Q: What does GGA-PBEsol give for the band of the torsion of OH bonded to Si (2 modes per cell) at the reacting site before the step Hf-O-H* + HfCl4 → Hf-O-HfCl3* + HCl (earlier: HfCl4 binds at O-H and loses Cl as HCl, then H2O replaces the grafted group's Cl with OH, releasing HCl (three times)) on SiO₂(101) (α-cristobalite, 4.9 single silanols/nm²) (1.6 nm² supercell) (remark: not checked against measurements; rough, from few k-points)?
A: The IR band intensity per simulation cell (sum over both field directions parallel to the surface) is 280 km/mol.

Task: estimate the rev-vdW-DF2 result for the band of the antisymmetric deformation of SnH3 bonded to Ge (2 modes per cell) at the reacting site after the step SnH4(g) → SnH3* + H* (at the two atoms of one dimer (bare Ge and bare Ge)) on otherwise H-covered Si(001)-2×1 (2.4 nm² cell) (remark: not checked against measurements; the product may have lower forms).
Answer: per-cell infrared absorption intensity for light polarized normal to the surface 6.5 km/mol